First-principles data

orthorhombic Hg2TaNbO6 in Ima2
functional: DFT (r2SCAN)
net spin moment: 0.00 μB per atom